Simulation summary

Within DFT-r2SCAN, Mg2ScNbO6 [R3] is found to have an elastic constant (C15) of -7.6 GPa.
Ir1 Pd1 Ti6 [Pm-3] was studied in DFT-r2SCAN, where its elastic constant (C11) equals 259 GPa, its elastic constant (C12) equals 108 GPa and its elastic constant (C44) equals 37.9 GPa.
Within r2SCAN+U, Co3 O8 Zn2 [P-1] is found to have an elastic constant (C24) of -20.4 GPa, an elastic constant (C25) of -7.5 GPa, an elastic constant (C26) of -4.1 GPa, an elastic constant (C34) of 57.9 GPa, an elastic constant (C35) of 0.4 GPa and an elastic constant (C36) of 2.2 GPa.
Cr3 O24 P6 V1 [P1] was studied in r2SCAN+U, where its elastic constant (C44) equals 47.0 GPa, its elastic constant (C55) equals 44.0 GPa, its elastic constant (C66) equals 61.3 GPa, its elastic constant (C14) equals 0.9 GPa, its elastic constant (C15) equals 7.1 GPa and its elastic constant (C16) equals 1.7 GPa.
Within r2SCAN+rVV10, Ge1 Lu1 S3 Tl1 [P21/m] is found to have an elastic constant (C44) of 25.5 GPa, an elastic constant (C55) of 12.7 GPa, an elastic constant (C66) of 22.2 GPa, an elastic constant (C15) of 0.8 GPa, an elastic constant (C25) of 1.1 GPa and an elastic constant (C35) of 3.9 GPa.
As2 Ru3 Ti2 [R3m] was studied in DFT-r2SCAN, where its elastic constant (C11) equals 342 GPa, its elastic constant (C12) equals 147 GPa, its elastic constant (C13) equals 147 GPa, its elastic constant (C33) equals 313 GPa, its elastic constant (C44) equals 77.8 GPa and its elastic constant (C14) equals -1.8 GPa.
Ge1 Te4 Tl2 Zn1 [I-42m] was studied in r2SCAN+rVV10, where its elastic constant (C11) equals 42.5 GPa, its elastic constant (C12) equals 20.6 GPa, its elastic constant (C13) equals 17.7 GPa, its elastic constant (C33) equals 67.7 GPa, its elastic constant (C44) equals 17.0 GPa and its elastic constant (C66) equals 14.9 GPa.
Ba3 Cu4 Si4 [C2/m] was studied in DFT-r2SCAN, where its elastic constant (C44) equals 32.6 GPa, its elastic constant (C55) equals 39.1 GPa, its elastic constant (C66) equals 26.9 GPa, its elastic constant (C15) equals -2.2 GPa, its elastic constant (C25) equals -3.3 GPa and its elastic constant (C35) equals -8.3 GPa.
ordered Ba0.5Ca0.5Pd2Sn [P-6m2] was studied in DFT-r2SCAN, where its elastic constant (C11) equals 134 GPa, its elastic constant (C12) equals 61.4 GPa, its elastic constant (C13) equals 23.0 GPa, its elastic constant (C33) equals 59.6 GPa and its elastic constant (C44) equals 16.4 GPa.
Ag3 La2 Mg1 [P-3m1] was studied in DFT-r2SCAN, where its elastic constant (C11) equals 66.2 GPa, its elastic constant (C12) equals 58.7 GPa, its elastic constant (C13) equals 39.9 GPa, its elastic constant (C33) equals 86.5 GPa, its elastic constant (C44) equals 11.1 GPa and its elastic constant (C14) equals -6.0 GPa.
Within DFT-r2SCAN, Mg3InGaO6 [R3m] is found to have an elastic constant (C11) of 232 GPa, an elastic constant (C12) of 124 GPa, an elastic constant (C13) of 100 GPa, an elastic constant (C33) of 237 GPa, an elastic constant (C44) of 58.5 GPa and an elastic constant (C14) of -5.9 GPa.
Ca1 O9 Zr4 [C2/m] was studied in DFT-r2SCAN, where its elastic constant (C11) equals 192 GPa, its elastic constant (C12) equals 109 GPa, its elastic constant (C13) equals 149 GPa, its elastic constant (C22) equals 268 GPa, its elastic constant (C23) equals 110 GPa and its elastic constant (C33) equals 225 GPa.
C2 Zr3 [C2/m] was studied in DFT-r2SCAN, where its elastic constant (C11) equals 327 GPa, its elastic constant (C12) equals 84.5 GPa, its elastic constant (C13) equals 78.1 GPa, its elastic constant (C22) equals 336 GPa, its elastic constant (C23) equals 77.6 GPa and its elastic constant (C33) equals 319 GPa.
Within r2SCAN+rVV10, Br4 In1 K2 Rb1 [P2/m] is found to have an elastic constant (C44) of 14.1 GPa, an elastic constant (C55) of 14.3 GPa, an elastic constant (C66) of 8.8 GPa, an elastic constant (C15) of -7.7 GPa, an elastic constant (C25) of 7.5 GPa and an elastic constant (C35) of 0.0 GPa.
Ge1 O6 Sr1 W1 [P312] was studied in DFT-r2SCAN, where its elastic constant (C11) equals 250 GPa, its elastic constant (C12) equals 124 GPa, its elastic constant (C13) equals 57.8 GPa, its elastic constant (C33) equals 117 GPa, its elastic constant (C44) equals 40.7 GPa and its elastic constant (C15) equals -21.3 GPa.
C14H10CdN6S2 [P-1] was studied in r2SCAN+rVV10, where its elastic constant (C45) equals -4.3 GPa, its elastic constant (C46) equals -0.9 GPa and its elastic constant (C56) equals 0.8 GPa.
La2MgPtO6 [R-3] was studied in DFT-r2SCAN, where its elastic constant (C11) equals 273 GPa, its elastic constant (C12) equals 126 GPa, its elastic constant (C13) equals 118 GPa, its elastic constant (C33) equals 214 GPa, its elastic constant (C44) equals 83.9 GPa and its elastic constant (C14) equals -13.0 GPa.
Within DFT-r2SCAN, Al5 C3 N1 [P63mc] is found to have an elastic constant (C11) of 354 GPa, an elastic constant (C12) of 119 GPa, an elastic constant (C13) of 61.3 GPa, an elastic constant (C33) of 393 GPa and an elastic constant (C44) of 111 GPa.
Within DFT-r2SCAN, Bi1 Ca1 Ga2 O6 [R3] is found to have an elastic constant (C11) of 288 GPa, an elastic constant (C12) of 143 GPa, an elastic constant (C13) of 77.6 GPa, an elastic constant (C33) of 198 GPa, an elastic constant (C44) of 62.3 GPa and an elastic constant (C14) of 14.2 GPa.
Within DFT-r2SCAN, Rb4H4Te2O10·10H2O [P-1] is found to have an elastic constant (C24) of -3.7 GPa, an elastic constant (C25) of -2.4 GPa, an elastic constant (C26) of -1.3 GPa, an elastic constant (C34) of -1.2 GPa, an elastic constant (C35) of -1.4 GPa and an elastic constant (C36) of -0.5 GPa.
Within DFT-r2SCAN, Mn1 Pd6 W1 [P4/mmm] is found to have an elastic constant (C11) of 284 GPa, an elastic constant (C12) of 155 GPa, an elastic constant (C13) of 150 GPa, an elastic constant (C33) of 268 GPa, an elastic constant (C44) of 111 GPa and an elastic constant (C66) of 119 GPa.
Within DFT-r2SCAN, CoSn4 [P4/mmm] is found to have an elastic constant (C11) of 123 GPa, an elastic constant (C12) of 56.0 GPa, an elastic constant (C13) of 20.7 GPa, an elastic constant (C33) of 180 GPa, an elastic constant (C44) of 32.5 GPa and an elastic constant (C66) of 42.3 GPa.
Sc6SbAs2P3 [C2/m] was studied in DFT-r2SCAN, where its elastic constant (C46) equals -9.0 GPa.
Within DFT-r2SCAN, IrPS [Pca21] is found to have an elastic constant (C11) of 455 GPa, an elastic constant (C12) of 75.4 GPa, an elastic constant (C13) of 77.8 GPa, an elastic constant (C22) of 438 GPa, an elastic constant (C23) of 76.0 GPa and an elastic constant (C33) of 463 GPa.